Computed values

When a near-interfacial H_i defect in the a-SiO2/single-layer MoS2 heterostructure (0.4 Å into the monolayer MoS2 from interface 2, bonded to 1 O at charge +1, bonded to 1 S at charge -1, Fermi level at the VBM of monolayer MoS2, against H2 molecules) is calculated with HSE06+D3(BJ) (remark: one site in one model; not checked against measurements), the formation energy (q = 0) is 1.45 eV.
When interstitial C atom in the vicinity of the a-Al2O3/a-InGaZn4O7 interface (0.1 Å into the amorphous Al2O3 from interface 2, bonded to 2 O + 1 Zn at charge +3, bonded to 1 Ga + 1 O + 1 Zn at charge 0, Fermi level at the VBM of amorphous InGaZn4O7, against graphite) is calculated with HISS (remark: one site in one model; includes a wider rearrangement of the stack; the defect moves or rebonds away from this site; not checked against measurements), the formation energy (q = +3) is -5.37 eV and the formation energy (q = +2) is -4.43 eV.
When a neutral vacant Al site (Va(Al)) in PtAl2 [Fm-3m, cubic] (rich limits set by the pure elements or spontaneous vacancies, ignoring other compounds) is calculated with PBEsol on r2SCAN geometries (remark: not checked against measurements), the formation energy under Pt-rich conditions is 1.21 eV and the formation energy under Al-rich conditions is 2.51 eV.
When CHOH* on Mo(321) with C5H5 preadsorbed at 2.4 nm⁻² (1.67 nm² cell) is calculated with rev-vdW-DF2 (remark: this method missed its lab check on clean surfaces; the layer has a lower arrangement that the search missed), the formation energy w.r.t. CH4(g) + H2O(g) + H2(g) is 0.93 eV.
We ran optB88-vdW//rev-vdW-DF2 on CH3C(CH2)CH2 adsorbed on Al-terminated Ni2Al3(10-11) (remark: the same calculation in rev-vdW-DF2 missed its lab check) and found that its E_form using CH4 gas and H2 gas as references is 2.01 eV.
When O interstitial near SiO2 on polar-face 4H-SiC (5.0 Å into the amorphous SiO2 from interface 2, the C face, (000-1), of 4H-SiC against SiO2, bonded to 2 Si at charge 0, bonded to 2 Si at charge -2, Fermi level at the VBM of 4H-SiC, against O2 molecules) is calculated with HISS (remark: one site in one model; its depth differs with its charge; not checked against measurements), the formation energy (q = -1) is 3.69 eV.
When N substituting for O near the a-HfO2/a-InGaZn4O7 interface (2.8 Å into the amorphous HfO2 from interface 2, at a site bonded to 3 Hf + 1 Zn, Fermi level at the VBM of amorphous InGaZn4O7, against N2 molecules and O2 molecules) is calculated with r²SCAN (remark: one site in one model; not converged with the cell's size; not checked against measurements), the formation energy (q = 0) is 5.00 eV and the formation energy (q = -1) is 5.97 eV.
When adsorbed CH3C(CH)N on Co/Si-terminated CoSi2(110) is calculated with RPBE//rev-vdW-DF2 (remark: the same calculation in rev-vdW-DF2 missed its lab check), the formation energy w.r.t. CH4(g) + NH3(g) + H2(g) is 3.58 eV.
When BOC(CF3)(CHC(CF3)(O)) adsorbed on Rh(100) is calculated with rev-vdW-DF2 (remark: this method missed its lab check), the ΔEf (references: BH3(g), H2O(g), CH4(g), HF(g), H2(g)) is 5.41 eV.
We ran RPBE//rev-vdW-DF2 on SiH2CH3 adsorbed on Co/Si-terminated CoSi(100) precovered with 8.5 Cl per nm² (1.17 nm² cell) (remark: the same calculation in rev-vdW-DF2 missed its lab check on clean surfaces; the surface itself rearranges; the layer rearranges into a higher form than its reference, and a lower one may exist) and found that its formation energy w.r.t. CH4(g) + SiH4(g) + H2(g) is 1.68 eV and its ΔΔE_ads vs. clean surface (positive = weaker binding) is 1.92 eV.
When F at an interstitial site in amorphous In-Ga oxide (In:Ga = 1:1 at. ratio) (mean over sites, Fermi level at the conduction band minimum, against ½F2) is calculated with HISS (remark: a learned potential made the glass; not checked against measurements), the defect formation energy, q = -1 is -3.59 eV.
We ran r2SCAN+rVV10//rev-vdW-DF2 on CC(O)CHC(O)O adsorbed on Pt(111) (remark: the same calculation in rev-vdW-DF2 missed its lab check) and found that its formation energy w.r.t. CH4(g) + H2O(g) + H2(g) is 7.32 eV.
We ran HSE06 on interstitial H near the interface of Al2SiO5 on GaN(0001) (2.8 Å into the amorphous Al2SiO5 from interface 2, the N face, (000-1), of GaN against Al2SiO5, bonded to 1 O at charge +1, bonded to 1 Al at charge -1, Fermi level at the VBM of GaN, against H2 molecules) (remark: one site in one model; not checked against measurements) and found that its formation energy (q = 0) is 2.36 eV and its formation energy (q = -1) is 3.86 eV.
When In on As's site near the interface of HfO2 on In-terminated InAs(001) (1.1 Å into the InAs from interface 2, the lower cation-terminated (001) face of InAs against HfO2, at a site bonded to 4 In, Fermi level at the VBM of InAs, against tetragonal In and grey As) is calculated with HISS (remark: one site in one model; includes a wider rearrangement of the stack; its depth differs with its charge; a hybrid's energy for a metal is a doubtful reference; not checked against measurements), the formation energy (q = +1) is 1.73 eV.
When Ga on Al's site near the interface of Al2O3 on Al0.25Ga0.75N(0001) (3.1 Å into the amorphous Al2O3 from interface 2, the N face, (000-1), of Al0.25Ga0.75N against Al2O3, at a site bonded to 4 O, Fermi level at the VBM of Al0.25Ga0.75N, against α-Ga and fcc Al) is calculated with r²SCAN (remark: one site in one model; not checked against measurements), the formation energy (q = 0) is 3.23 eV.
When Ir(CH2CHCH) adsorbed on the Ir (100) facet is calculated with r2SCAN+rVV10//rev-vdW-DF2 (remark: the same calculation in rev-vdW-DF2 missed its lab check), the formation energy, ΔE_form, using solid Ir, CH4 gas and H2 gas as references is 2.61 eV.
We ran HISS on Si-on-Hf substitution near the interface between an orthorhombic Hf0.5Zr0.5O2(100) overlayer and amorphous SiO2 (4.5 Å into the orthorhombic Hf0.5Zr0.5O2 from interface 1, at a site bonded to 7 O, Fermi level at the VBM of orthorhombic Hf0.5Zr0.5O2, against Si and hcp Hf) (remark: one site in one model; a hybrid's energy for a metal is a doubtful reference; not checked against measurements) and found that its formation energy (q = 0) is 4.59 eV, its formation energy (q = -1) is 10.48 eV and its formation energy (q = -2) is 16.22 eV.
We ran rev-vdW-DF2 on Ni(CH2CHCH2)Cp adsorbed on Ni/Si-terminated NiSi(010) (axes b < a < c) (remark: this method missed its lab check) and found that its formation energy referenced to the Ni(allyl)Cp molecule in the gas phase is -2.67 eV.
We ran r2SCAN+rVV10 on V_W near the a-Al2O3/1L-WSe2 interface (3.2 Å into the monolayer WSe2 from interface 2, at a site bonded to 6 Se, Fermi level at the VBM of monolayer WSe2, against bcc W) (remark: one site in one model; the carrier is trapped on other atoms nearby; not checked against measurements) and found that its formation energy (q = -1) is 5.78 eV and its formation energy (q = -2) is 6.65 eV.
When a vacant Ge site near the interface between a SiO2 layer and the underlying Si0.5Ge0.5(001) held at the in-plane lattice constant of Si (6.4 Å into the Si0.5Ge0.5 from interface 1, at a site bonded to 2 Ge + 2 Si, Fermi level at the VBM of Si0.5Ge0.5, against Ge) is calculated with HISS (remark: one site in one model; not checked against measurements), the formation energy (q = -3) is 6.52 eV.
When P-vacancy defect near the interface of a pseudomorphically strained In0.5Ga0.5As epilayer on InP(001) (5.2 Å into the InP from interface 1, at a site bonded to 4 In, Fermi level at the VBM of In0.5Ga0.5As, against black P) is calculated with HISS (remark: one site in one model; not checked against measurements), the formation energy (q = +3) is 2.72 eV, the formation energy (q = +2) is 2.82 eV, the formation energy (q = +1) is 2.61 eV, the formation energy (q = 0) is 3.51 eV and the formation energy (q = -1) is 4.26 eV.
We ran HSE06 on interstitial H close to the interface of Al2O3 on the In-terminated (001) surface of InP (1.7 Å into the InP from interface 2, the lower cation-terminated (001) face of InP against Al2O3, bonded to 1 P at charge +1, bonded to 1 P at charge -1, Fermi level at the VBM of InP, against H2 molecules) (remark: one site in one model; its depth differs with its charge; not checked against measurements) and found that its formation energy (q = -1) is 2.19 eV.
We ran r²SCAN on interstitial O in a non-crystalline In-Ga-Zn mixed oxide (In:Ga:Zn = 2:1:2 by moles of metal) (at a site where it rests at charge 0 as a peroxide ion, with O bonded to Zn at 1.95 Å, In at 2.14 Å, and O bonded to In at 2.17 Å, In at 2.34 Å, Fermi level at the conduction band minimum, against ½O2) (remark: a learned potential made the glass; not checked against measurements, and a related check on crystals missed; one site in one model) and found that its defect formation energy, q = -2 is -0.26 eV.
We ran RPBE//rev-vdW-DF2 on NiCl adsorbed on the mixed aluminum/nickel-terminated (110) face of NiAl already covered with 3.2 CH3CH(CH2)CH3 species per square nanometer (0.94 nm² cell) (remark: the same calculation in rev-vdW-DF2 missed its lab check on clean surfaces) and found that its formation energy, ΔE_form, using solid Ni, HCl gas and H2 gas as references is -0.13 eV and its ΔΔE_ads vs. clean surface (positive = weaker binding) is 0.09 eV.
When an O vacancy near the interface of HfO2/SiO2 on Si(001) (model 2) (3.7 Å into the amorphous HfO2 from interface 3, the second interface of SiO2 with HfO2, at a site bonded to 3 Hf, Fermi level at the VBM of Si, against O2 molecules) is calculated with HSE06 (remark: one site in one model; a lower structure may be missing; not checked against measurements), the formation energy (q = +2) is 3.70 eV.
We ran HSE06 on interstitial O near the interface of Hf0.5Zr0.5O2/SiO2 on Si(001) (0.9 Å into the amorphous SiO2 from interface 1, the upper (001) face of Si against SiO2, bonded to 2 Si at charge +1, bonded to 2 Si at charge -2, Fermi level at the VBM of Si, against O2 molecules) (remark: one site in one model; the defect moves or rebonds away from this site; not converged with the cell's size; its depth differs with its charge; not checked against measurements) and found that its formation energy (q = -2) is -1.72 eV.
When interstitial O in amorphous Ga-Zn oxide (Ga:Zn = 5:1) (at a site where it rests at charge 0 as a peroxide ion, with O bonded to Ga at 1.98 Å, Zn at 2.02 Å, and O bonded to Ga at 1.89 Å, Zn at 2.06 Å, Fermi level at the conduction band minimum, against ½O2) is calculated with HSE06 (remark: a learned potential made the glass; not checked against measurements, and a related check on crystals missed; one site in one model; includes a lasting rearrangement of the glass), the defect formation energy, q = 0 is 0.91 eV.
We ran rev-vdW-DF2 on CH3C(CH3)CH3 adsorbed on the Si-terminated (112) surface of tetragonal WSi2 precovered with Si at 14.5 nm⁻² (1.24 nm² cell) (remark: this method missed its lab check on clean surfaces; the surface itself rearranges; the layer rearranges into a lower form than its reference; an adsorbed state may be short-lived; the search may have missed a lower arrangement of the layer) and found that its E_form using CH4 gas and H2 gas as references is 1.16 eV and its ΔΔE_ads vs. clean surface (positive = weaker binding) is -0.05 eV.
We ran r2SCAN+rVV10//rev-vdW-DF2 on cyclo[CCHCHCHCH](ads) on RuAl(110), Al/Ru-terminated (remark: the same calculation in rev-vdW-DF2 missed its lab check; the slab's lower magnetic state isn't used) and found that its E_form using CH4 gas and H2 gas as references is 5.41 eV.
We ran DD-PBE0 on O at an interstitial site in amorphous In-Zn oxide (In:Zn = 2:1 at. ratio) (at a site where it rests at charge 0 as a peroxide ion, with O bonded to In at 2.21 Å, In at 2.37 Å, and O bonded to In at 2.18 Å, In at 2.18 Å, Fermi level at the conduction band minimum, against ½O2) (remark: a learned potential made the glass; not checked against measurements, and a related check on crystals missed; one site in one model; includes a lasting rearrangement of the glass) and found that its defect formation energy, q = 0 is 0.64 eV and its defect formation energy, q = -2 is -1.08 eV.
When a Ge vacancy near the interface of pseudomorphic Si on Si0.75Ge0.25(001) (2.1 Å into the Si0.75Ge0.25 from interface 1, at a site bonded to 4 Si, Fermi level at the VBM of Si0.75Ge0.25, against Ge) is calculated with HISS (remark: one site in one model; not checked against measurements), the formation energy (q = +2) is 4.65 eV, the formation energy (q = +1) is 4.59 eV and the formation energy (q = -2) is 6.50 eV.
We ran HSE06 on interstitial O near the interface of Al2O3 on Ga-terminated GaAs(001) (1.4 Å into the amorphous Al2O3 from interface 2, the lower cation-terminated (001) face of GaAs against Al2O3, bonded to 1 Al + 1 O at charge 0, bonded to 1 Al + 1 Ga at charge -2, Fermi level at the VBM of GaAs, against O2 molecules) (remark: one site in one model; not checked against measurements) and found that its formation energy (q = 0) is 0.69 eV and its formation energy (q = -2) is 0.03 eV.